{"compound": "ordered Hf0.75Zr0.25N", "space_group": "Cmmm", "method": "DFT (PBE)", "lattice constant a [Å]": 6.441, "b lattice parameter [Å]": 9.099, "c-axis lattice parameter [Å]": 3.216, "theoretical density [g/cc]": 12.03, "mean NN distance [Å]": 2.258, "shortest N nearest-neighbour distance [Å]": 2.241}
{"compound": "BiSbSTe2", "system": "ultrathin sheet, +3% biaxial strain in its plane", "method": "DFT (PBEsol)", "min. optical phonon freq. at Γ (imag. as negative) [cm⁻¹]": 39.63}
{"compound": "ordered Ta1.5Nb0.5O5", "space_group": "Pm", "method": "DFT (PBE)", "shortest O nearest-neighbour distance [Å]": 1.873, "largest O–ligand distance in the first coordination shell [Å]": 2.241}
{"compound": "SbGaS2Te", "space_group": "Imm2", "system": "at 1 GPa", "method": "PBE0", "computed E_g^dir [eV]": 1.012}
{"compound": "L10 PtPd", "space_group": "P4/mmm", "method": "PET-OMat-S (machine-learned potential)", "Hill-averaged shear modulus G_H [GPa]": 44.91, "Young's modulus E in the Hill approximation [GPa]": 125.5, "elastic constant C11 [GPa]": 294.6, "elastic constant C12 [GPa]": 142.5, "elastic constant C13 [GPa]": 181.8, "elastic constant C33 [GPa]": 237.8}
{"compound": "NbW2MoSe8", "space_group": "P-6m2", "system": "-1.5% biaxial strain in the (0001) plane", "method": "PW91", "computed band gap [eV]": 0.00}
{"compound": "AlCu", "space_group": "R-3m", "method": "LAK", "electronic density of states near the Fermi level (within about 0.2 eV) [states/eV per atom]": 0.324}
{"compound": "Ta2NbP3", "space_group": "P-6", "method": "PET-OMat-S (machine-learned potential)", "cell volume per atom [Å³ per atom]": 18.0}
{"compound": "platinum disulfide", "system": "ultrathin sheet, on the lattice of PtSe2", "method": "hybrid DFT (HSE06)", "computed band gap [eV]": 2.22}
{"compound": "ZrGeSiO6", "space_group": "P2", "method": "HSE06@PBE", "computed E_g^dir [eV]": 6.491}
{"compound": "ordered HfMoSe2.5Te1.5", "space_group": "P3m1", "method": "optB88-vdW", "electronic density of states near the Fermi level (within about 0.4 eV) [states/eV per atom]": 0.405}
{"compound": "Zn2SSe", "space_group": "R-3m", "method": "SCAN", "electronic density of states near the Fermi level (within about 0.2 eV) [states/eV per atom]": 0.143}
{"compound": "Y2GaBN4", "space_group": "Pm", "method": "PET-OMat-S (machine-learned potential)", "cell volume per atom [Å³ per atom]": 12.3}
{"compound": "zirconium disulfide", "space_group": "P-3m1", "method": "PBE+D3(BJ)", "cell volume per atom [Å³ per atom]": 21.8}
{"compound": "stannite copper manganese tin sulfide", "space_group": "I-42m", "system": "+1.5% uniaxial strain along [100], other dimensions held", "method": "DFT (PBE)", "remark": "doubtful", "uniaxial stress (+ tensile, − compressive) [GPa]": 1.375}
{"compound": "ordered NaBiS1.5Se0.5", "space_group": "Imm2", "system": "-1.2% uniaxial strain along [010]", "method": "PET-OMat-S (machine-learned potential)", "E_strained − E_unstrained [meV atom⁻¹]": 1.253, "uniaxial stress (+ tensile, − compressive) [GPa]": -1.389}